Calculated properties

bare Cu(111), reaction C4H9S* → C4H9* + S* at a full inhibitor layer of butanethiol (bound by BuSH → C4H9S* + ½ H2; 6.1 per nm²), 1.48 nm² cell by r2SCAN+rVV10 => Bader partial charge on the reacting Cu atom in the transition-state structure 0.31 e, Bader partial charge on the reacting C atom in the transition-state structure -0.16 e, Bader partial charge on the reacting S atom in the transition-state structure -0.59 e